a mean-field microkinetic model on optB88-vdW//rev-vdW-DF2 (worse than guessing on published processes) predicts that thermal ALD of CoSi2 on Co/Si-terminated CoSi2(110) from CoH(PF3)4, then SiH2I2 (doses: 10 Pa for 2 s then 100 Pa for 10 s, with 5 s purges) (remark: this model missed its lab check; growth from the precursor alone may be false; some by-products' volatility is assumed; no growth of CoSi2; that may be false, as this functional puts deposition too far uphill) has a net Co gain per ALD cycle at a substrate temperature of 100 °C of 0.00 atoms/nm², a net Si gain per ALD cycle at a substrate temperature of 100 °C of 0.00 atoms/nm², a net Co gain per ALD cycle at a substrate temperature of 200 °C of 0.00 atoms/nm² and a net Si gain per ALD cycle at a substrate temperature of 200 °C of 0.0053 atoms/nm².